Co₂Sc₅Te (Fmmm, orthorhombic), vanadium atom occupying a Sc lattice site (4-fold site), 1/20 substitution
functional: r²SCAN
average DOS within approximately ±0.4 eV of the Fermi level: 0.851 states/eV per atom

NiPd₂CoFe₄ (P4/mmm, tetragonal)
functional: PBEsol
average DOS within approximately ±0.4 eV of the Fermi level: 0.957 states/eV per atom
spin polarization near the Fermi level: -42.63 %
largest single-site spin moment (m_max): 2.753 Bohr magnetons

Nb₂V₂C₃Si (P3m1, trigonal)
functional: PBEsol
average DOS within approximately ±0.4 eV of the Fermi level: 0.544 states/eV per atom
G_H: 145.6 GPa
Hill-averaged Young's modulus: 366.2 GPa
stiffness matrix element C11: 426.6 GPa
stiffness matrix element C12: 165.5 GPa
stiffness matrix element C13: 178.1 GPa

SnAlNb₆ (Pm3̄, cubic)
functional: LDA
average DOS within approximately ±0.4 eV of the Fermi level: 1.203 states/eV per atom

La2Ru4AlIn3B2 (I4mm)
functional: r²SCAN
average DOS within approximately ±0.4 eV of the Fermi level: 0.386 states/eV per atom
E_mix (ref. LaRu₂Al₂B and LaRu₂In₂B, both P4/mmm): -2.490 meV atom⁻¹

Pd₄MgSr₂Sb₃ (P4̄m2, tetragonal)
functional: HSE06
average DOS within approximately ±0.4 eV of the Fermi level: 0.332 states/eV per atom

1T-TiSe₂ (P3̄m1, trigonal), Ir atom occupying a Ti lattice site, 1/9 substitution
functional: HSE06
average DOS within approximately ±0.4 eV of the Fermi level: 0.162 states/eV per atom

Nb3Te (Pm-3n), Se substituting for Te, 25% Se
functional: HSEsol
average DOS within approximately ±0.4 eV of the Fermi level: 0.441 states/eV per atom

Al₇Ag₄Ca₃ (P1̄, triclinic)
functional: HSE06
average DOS within approximately ±0.4 eV of the Fermi level: 0.312 states/eV per atom

PuAl3 (Pm-3m), neutral Pu-on-Al antisite, 32-atom cell
functional: HSE12
remark: not the ground state
average DOS within approximately ±0.4 eV of the Fermi level: 0.343 states/eV per atom
spin polarization near the Fermi level: -0.14 %
total spin magnetic moment of the cell: 45.47 Bohr magnetons
largest single-site spin moment (m_max): 4.911 Bohr magnetons

Pt₄La₂GeSi₃ (P4̄m2, tetragonal)
functional: BEEF-vdW
average DOS within approximately ±0.4 eV of the Fermi level: 0.521 states/eV per atom

Mn3Fe3Pt2Ni2 (P4mm), Al substituting for Fe (next to 8 Fe and 4 Mn), 16.7% Al
functional: r²SCAN
average DOS within approximately ±0.4 eV of the Fermi level: 0.534 states/eV per atom
spin polarization near the Fermi level: -31.18 %
total spin magnetic moment of the cell: 39.85 Bohr magnetons
largest single-site spin moment (m_max): 3.802 Bohr magnetons

W3ReS4Se4 (Pmm2)
functional: TM
average DOS within approximately ±0.4 eV of the Fermi level: 0.221 states/eV per atom
spin polarization near the Fermi level: 5.60 %
largest single-site spin moment (m_max): 0.267 Bohr magnetons

Ca2Pd3Si (R-3m), neutral Pd vacancy, 24-atom cell
functional: MS0
average DOS within approximately ±0.4 eV of the Fermi level: 0.345 states/eV per atom

CrMo₃ (P4/mmm, tetragonal), Nb atom occupying a Mo lattice site (14-fold site), 1/24 substitution
functional: r2SCAN+SOC
average DOS within approximately ±0.4 eV of the Fermi level: 0.619 states/eV per atom

Zr₂Hf₅C₃N₄ (Cm, monoclinic), O atom occupying a N lattice site (site 3 of 4), 1/12 substitution
functional: PBEsol
average DOS within approximately ±0.4 eV of the Fermi level: 0.245 states/eV per atom

Pt₃RuLa₂P₄ (P4̄m2, tetragonal)
functional: OFR2
average DOS within approximately ±0.4 eV of the Fermi level: 0.478 states/eV per atom

Fe13Co3 (P4/mmm), neutral Fe-on-Co antisite (site 3 of 3), 32-atom cell
functional: PBEsol
average DOS within approximately ±0.4 eV of the Fermi level: 0.826 states/eV per atom
spin polarization near the Fermi level: 20.61 %
total spin magnetic moment of the cell: 71.4 Bohr magnetons
largest single-site spin moment (m_max): 2.479 Bohr magnetons

Ag₄GeSb₃ (Pm3̄m, cubic)
functional: r²SCAN
average DOS within approximately ±0.4 eV of the Fermi level: 0.476 states/eV per atom

Sc₃S₄ (I4/mmm, tetragonal)
functional: r²SCAN
average DOS within approximately ±0.4 eV of the Fermi level: 0.304 states/eV per atom

Ir₂MoMg (P4/mmm, tetragonal), Ru atom occupying an Ir lattice site, 1/16 substitution
functional: r²SCAN
average DOS within approximately ±0.4 eV of the Fermi level: 0.579 states/eV per atom

Al₄RhEuSi₂ (P4/mmm, tetragonal), Pd atom occupying a Rh lattice site, 1/4 substitution
functional: HSE06
average DOS within approximately ±0.4 eV of the Fermi level: 0.198 states/eV per atom
spin polarization near the Fermi level: 4.88 %
total spin magnetic moment of the cell: 27.81 Bohr magnetons
largest single-site spin moment (m_max): 6.922 Bohr magnetons

CoRuVMg (F4̄3m, cubic), neutral vacancy on the Ru sublattice, 32-site supercell
functional: LDA
remark: doubtful: the average over energy may be far from the value at the Fermi level itself, and can even change the other way
average DOS within approximately ±0.4 eV of the Fermi level: 0.587 states/eV per atom

FeNb₂B₂ (P4/mbm, tetragonal), Pt atom occupying a Fe lattice site, 1/6 substitution
functional: PBEsol
average DOS within approximately ±0.4 eV of the Fermi level: 0.533 states/eV per atom
spin polarization near the Fermi level: 27.09 %
total spin magnetic moment of the cell: 9.067 Bohr magnetons
largest single-site spin moment (m_max): 1.709 Bohr magnetons